Calculated properties

| Crystal | Symmetry | System | Method | Remark | Result |
|---|---|---|---|---|---|
| reaction [Fe(C3H4N2)(H2O)5]³⁺ + C3H4N2 ⇌ [Fe(C3H4N2)2(H2O)4]³⁺ + H2O in aqueous solution | - | ligand, in any protonation state: imidazole | PBE0-D3(BJ)/SMD//B3LYP-D4 with 12 explicit outer waters | the same calculation in ωB97M-V/SMD missed its lab check; the method's mean absolute error on like measurements is 2.2 log units | log10 of the binding constant at 25 °C 5.0 |
| wurtzite-type Al0.67Sc0.33N substituted with beryllium on 6.25% of the cation sites and compensating nitrogen vacancies on 2.08% of the nitrogen sites | - | zero stress, one Al29Sc16Be3N47 special quasirandom structure (SQS), single-domain | HSE06 | the same calculation in r2SCAN+rVV10 missed its lab check | piezoelectric constant d33 22.6 pm/V; piezoelectric constant d31 -8.2 pm/V; piezoelectric constant d15 -2.9 pm/V; piezoelectric constant d33,f of a clamped film (along c) 12.57 pm/V |
| cubic W (wolfram) | Im-3m | B_{i} migration | r2SCAN+rVV10 + harmonic transition-state theory on rescaled r2SCAN geometries and vibrations | the same calculation in r2SCAN missed its lab check on diffusivities | log10 of the diffusivity in m²/s (100 °C) -29.7; log10 of the diffusivity in m²/s (400 °C) -19.4; log10 of the diffusivity in m²/s (800 °C) -14.6; activation energy of diffusion (Arrhenius slope at 400 °C) 1.72 eV; log10 of the diffusion prefactor D0 in m²/s (400 °C) -6.5 |
| cleavage of the Si–Ge bond by aqueous F⁻ in the SiH3-GeH3 cluster model of SiGe | - | 1 M etchant, 3 more waters treated explicitly, associative channel | ωB97M-V/C-PCM//B3LYP-D4 | this method missed its lab check | Gibbs energy of the product complex relative to the separated reactants (25 °C) -26.9 kJ/mol |